Computed values

the gas-phase dissociation S(OiPr)2 → S(OiPr) + OiPr; B2GP-PLYP-D3(BJ)//ωB97X-D3(BJ) (remark: not checked against measurements); bond dissociation energy D_0: 2.72 eV
gas-phase dissociation SiCl3(hfac) → SiCl2(hfac) + Cl, hfac: hexafluoroacetylacetonato; ωB97M-V//ωB97X-D3(BJ) (remark: not checked against measurements); bond dissociation energy D_0: 2.48 eV
gas-phase WOCl₄(OH₂) fragmentation yielding WOCl₄ and H₂O; CCSD(T)//ωB97X-D3(BJ) (remark: not checked against measurements; some of this molecule's thresholds have a large triples correction); bond dissociation energy D_0: 0.61 eV
gas-phase dissociation MoO2(NH2)(iPr-amd) → MoO(NH2)(iPr-amd) + O, iPr-amd: N,N'-diisopropylacetamidinato; ωB97M-V//ωB97X-D3(BJ) (remark: not checked against measurements); bond dissociation energy D_0: 5.45 eV